HSE06 on r2SCAN geometries predicts that an O atom (bonded to 2 In, 1 Ga and 1 Zn; 3.47 Å from the defect) at interstitial H (charge +1; as a hydroxyl; nearest metals Ga at 2.3 Å, In at 2.7 Å, In at 2.8 Å, Ga at 2.8 Å and In at 3.0 Å) in InGaZnO4 with an amorphous structure (remark: such values missed their lab check; a learned potential made the glass) has a ¹⁷O QCC (C_Q) of -2.02 MHz.